Cl-terminated Si(100)-(2×1) (one Cl per dimer atom), etch step (*Si)2(*SiCl)CCl + HCl(g) → (*Si)(*SiCl)CHCl + *SiCl (HCl breaking the C-Si back bond; C in place of the reacting Si atom), simulation cell of 1.18 nm² | r2SCAN+rVV10 (remark: not checked against measurements) | reactant adsorption energy (negative if bound): -0.17 eV | ΔE (separated reactants → product): -0.24 eV
bare HfO2(-111) in the monoclinic phase, reaction HfCp(NMe2)3 → Hf(C5H5)(NMe2)2* + NMe2* (dissociative adsorption), A = 1.31 nm² per surface cell | rev-vdW-DF2//r2SCAN+rVV10 (remark: not checked against measurements; a more strongly bound state lies off this path) | adsorption energy before reaction (negative if bound): -2.18 eV